Simulation summary

Formula; Symmetry; Functional; Compression modulus [GPa]
LaRu2SiAs; I4mm; HISS; 141
Ga₂Co₂LaB; P4/mmm; PBEsol; 131
Pt₂FeNb; P4/mmm; PBEsol; 262
AcLa₂Na₃Te₆; C2/m; PBEsol; 28
Nb6RhNi; Pm-3; HSE06; 209
V₂Ti₂N₃; C2/m; PBEsol; 238
Ag₂HSeI; P2₁/m; PBEsol; 19
Zn₂ScY; P4/mmm; PET-MAD-S 1.6 (machine-learned potential); 68
ordered Cd₀.₅Zn₀.₅Se₀.₂₅S₀.₇₅; C2; PBEsol; 66
Zn₂Ag₂Sr; I4/mmm; PBEsol; 59
BiAl₂LiO₆; R3; PBEsol; 152
InPdAu₂; I4/mmm; PBEsol; 152
SrAuP; P-6m2; AM05; 71
Ba2SrO3; Immm; PBEsol; 81
ZnCsAs; P6₃/mmc; LDA; 38
Cd₂BN₂Cl; C2/c; PET-MAD-S 1.6 (machine-learned potential); 63
La₃Te₂S; P3̄m1; PET-OMat-S (machine-learned potential); 59
Zn₃GaHf₂; R3̄m; PET-OMAD-S (machine-learned potential); 120
AlAgCd₂Te₄; I4̄2m; PBEsol; 45
ordered CdS₀.₂₅Se₀.₇₅; P4̄m2; PBEsol; 55
CoIrRuTa; Pmmm; PBEsol; 310
Bi₂Ca₂Ba; P3̄m1; PET-MAD-S 1.6+D3(BJ) (machine-learned potential); 28
Bi4As2SeS3; Cm; PBEsol; 40
ordered La₃As₁.₅P₀.₅; Cm; MACE-MPA-0 (machine-learned potential); 34